Simulation summary

At the DFT (r2SCAN) level, HfCo5 [F-43m] shows a volume of 12.5 Å³/atom.